Computed values

| formula | space group | functional | atomic volume [Å3/atom] |
|---|---|---|---|
| GeNb2O5 | #47 | DFT (r2SCAN) | 12 |